| compound | system | theory | remark | energy of the segregated solute minus that of the solute on a substitutional site in bulk WSi2 [eV] |
|---|---|---|---|---|
| S substituting for Si at the (114)[1-10] symmetric tilt grain boundary in C11b WSi2 | substituting on the most open Si site, one solute atom per 0.82 nm² | r2SCAN | not checked against measurements | -1.58 |